DFT results

Compound; Symmetry; Theory; Result
Bi2PaMoO8; Cmmm; DFT-HSE06; theoretical minimum vertical gap between the valence and conduction bands 1.98 eV
monoclinic Ag3PS3; P2_1/c; DFT-HSE06; "theoretical minimum vertical gap between the valence and conduction bands 2.33 eV; bandgap calculated with spin–orbit coupling (SOC) 2.25 eV"
monoclinic KPuP2S7; P2_1/c; DFT-HSE06; theoretical minimum vertical gap between the valence and conduction bands 3.17 eV
hollandite-type RbCr4O8; -; DFT-HSE06; theoretical minimum vertical gap between the valence and conduction bands 0.12 eV
triclinic C18H32CuN2O8P2; P-1; DFT-HSE06; theoretical minimum vertical gap between the valence and conduction bands 3.75 eV
cubic ZrPdSn; F-43m; DFT-HSE06; "theoretical minimum vertical gap between the valence and conduction bands 1.45 eV; bandgap calculated with spin–orbit coupling (SOC) 0.63 eV; theoretical minimum direct band gap with spin-orbit coupling 1.36 eV"
monoclinic PbAc2MgO6; P2_1/c; DFT-HSE06; "theoretical minimum vertical gap between the valence and conduction bands 3.85 eV; bandgap calculated with spin–orbit coupling (SOC) 3.49 eV; theoretical minimum direct band gap with spin-orbit coupling 3.82 eV"
tetragonal Li2GaAlSe4; I-4; DFT-HSE06; "theoretical minimum vertical gap between the valence and conduction bands 3.59 eV; bandgap calculated with spin–orbit coupling (SOC) 3.51 eV"